monoclinic Sc2PSb (space group C2/m, monoclinic) was studied in rev-vdW-DF2, where its cell volume per atom equals 22 Å³ per atom.

Within OFR2, Y4TeSe2 (space group R-3m) is found to have a N(E) within ~0.4 eV of EF of 0.619 states/eV per atom.

Within PET-OMAD-S (machine-learned potential), monoclinic Sn5In3Pd6 (space group Cm, monoclinic) is found to have a Hill shear modulus of 23.58 GPa, a polycrystalline Young's modulus (Hill) of 65.47 GPa, a largest normal-mode wavenumber at the simulation cell's Brillouin-zone center of 206.9 1/cm, a mixing energy relative to Pd3In4 and Pd3Sn4 in the C2/m structure of -14.71 meV/atom, a ν (Hill average) of 0.389 and a polycrystalline P-wave velocity of 3.773 km s⁻¹.

A neutral In-on-As antisite (In_As) (site 3 of 3) in triclinic Ga2In4As3Sb3 (space group P1, triclinic) (supercell of 36 atoms) was studied in DFT (PBEsol), where its theoretical electronic gap between occupied and empty levels equals 0.000 eV.

A neutral Mn-on-Pt antisite (Mn_Pt) in tetragonal Ni2PtMn (space group P4/mmm, tetragonal) (32-atom supercell, elemental reference states) was studied in DFT (PBEsol), where its ΔEf equals 1.2 eV.

Within DFT-LDA, a neutral missing Sc atom (V_Sc) (13-fold site) in hexagonal Sc8Se (space group P-62m, hexagonal) (supercell of 27 atoms) is found to have a N(E) within ~0.4 eV of EF of 1.352 states/eV per atom.

Within PET-OMAD-S (machine-learned potential), tetragonal InLaMg2Si (space group I4mm, tetragonal) is found to have an incompressibility of 56 GPa.

Si incorporated on the Cu sublattice (Si_Cu) (site 2 of 2) in tetragonal Cu3SbSe4 (space group I-42m, tetragonal) (sublattice concentration 1/24) was studied in SevenNet-0 (machine-learned potential), where its substitution energy equals -0.2 eV.

As incorporated on the N sublattice (As_N) in tetragonal PtLa2N2 (space group I4/mmm, tetragonal) (sublattice concentration 1/10) was studied in optB88-vdW, where its theoretical electronic gap between occupied and empty levels equals 0.000 eV.

monoclinic Pt5Ta(100) (space group C2/m, monoclinic) (slab thickness = 12.6 Å) was studied in HSE06 hybrid DFT, where its E_vac − EF equals 5.1 eV.

Within r2SCAN meta-GGA, triclinic CrCa2N3(100) (space group P-1, triclinic) (slab thickness = 14.1 Å) is found to have a specific surface energy of 1.2 J/m^2.

Within r2SCAN meta-GGA, orthorhombic Mg4TeS3 (space group Amm2, orthorhombic) is found to have a cell volume per atom of 26 Å³ per atom.